| Compound | Case | Theory | Remark | Result |
|---|---|---|---|---|
| CH2CCHNCH2 adsorbed on the Al/Cu-terminated (101) surface of θ-CuAl2 | - | optB88-vdW//rev-vdW-DF2 | the same calculation in rev-vdW-DF2 missed its lab check | adsorption energy ΔE_ads (exothermic negative) -2.75 eV; ΔEf (vs. CH4(g), NH3(g), H2(g)) 4.68 eV |
| adsorbed Cl2 on a fluorinated monoclinic ZrO2 (-111) surface carrying 18.0 F atoms per nm² | adsorbed as the whole molecule, 0.75 per square nanometre | RPBE-D3//r2SCAN+rVV10 | not checked against measurements; the surface is metastable, as it has a lower form | adsorbate binding energy Eb (more negative = stronger binding) -0.16 eV |